Simulation summary

Q: What does MACE-MPA-0 (machine-learned potential) give for monoclinic barium tin ruthenium oxide (Ba₂SnRuO₆) (#12)?
A: The lowest zone-center optical phonon frequency (negative if imaginary) is 70.86 cm⁻¹.

Q: What does PET-OMAD-S (machine-learned potential) give for cubic In₄SbP₃ (#215)?
A: The lowest zone-center optical phonon frequency (negative if imaginary) is 54.14 cm⁻¹.

Q: What does MACE-MPA-0 (machine-learned potential) give for Hf3Co3Ge2Si (P-6)?
A: The lowest zone-center optical phonon frequency (negative if imaginary) is 80.28 cm⁻¹.

Q: What does PBE+D3(BJ) give for trigonal Ga₄Te₂SeS (#156) (biaxial ε∥ = -2.4%, (0001) plane)?
A: The lowest zone-center optical phonon frequency (negative if imaginary) is 18.76 cm⁻¹.

Task: estimate the rev-vdW-DF2 result for beta-SnS (Cmcm) (-0.8% uniaxial strain along [001]).
Answer: lowest zone-center optical phonon frequency (negative if imaginary) -64.43 cm⁻¹

Q: What does PBE give for tetragonal strontium palladium arsenide (SrPd₂As₂) (#139) (8 GPa)?
A: The lowest zone-center optical phonon frequency (negative if imaginary) is 54.86 cm⁻¹.

Q: What does PBE give for orthorhombic magnesium zinc oxide (MgZn₂O₃) (#44) (biaxial ε∥ = +2%, (001) plane)?
A: The lowest zone-center optical phonon frequency (negative if imaginary) is 122.2 cm⁻¹, the mean electronic dielectric constant ε∞ is 4.152 and the polarization-averaged long-wavelength refractive index is 2.038.

Q: What does PBEsol give for rhombohedral AlInPAs (#160) (+2% biaxial strain in (0001), no Poisson relaxation)?
A: The lowest zone-center optical phonon frequency (negative if imaginary) is 70.46 cm⁻¹.

Q: What does r2SCAN give for a 2D slab of cadmium diiodide?
A: The lowest zone-center optical phonon frequency (negative if imaginary) is 49.84 cm⁻¹.

Q: What does SevenNet-0 (machine-learned potential) give for orthorhombic MgCaAsI (#25)?
A: The lowest zone-center optical phonon frequency (negative if imaginary) is 40.74 cm⁻¹.

Task: estimate the PBE+D3(BJ) result for hexagonal indium gallium telluride (InGaTe₂) (#186).
Answer: lowest zone-center optical phonon frequency (negative if imaginary) 18.82 cm⁻¹

Q: What does MACE-MPA-0 (machine-learned potential) give for tetragonal barium titanium oxide (#99) (-1% uniaxial deformation along [001])?
A: The lowest zone-center optical phonon frequency (negative if imaginary) is -165.8 cm⁻¹.

Task: estimate the MACE-MPA-0 (machine-learned potential) result for tetragonal magnesium cadmium manganese telluride (MgCd₂Mn₃Te₆) (#123).
Answer: lowest zone-center optical phonon frequency (negative if imaginary) 25.49 cm⁻¹

Task: estimate the MACE-MPA-0 (machine-learned potential) result for La2ScTaO7 (Cmmm).
Answer: lowest zone-center optical phonon frequency (negative if imaginary) -235.9 cm⁻¹

Q: What does PBE+D3 give for t-tellurium?
A: The lowest zone-center optical phonon frequency (negative if imaginary) is 79.43 cm⁻¹.

Q: What does EAM (force field) give for hexagonal Pd-Co-Ni compound PdCoNi (#187)?
A: The lowest zone-center optical phonon frequency (negative if imaginary) is -52.32 cm⁻¹.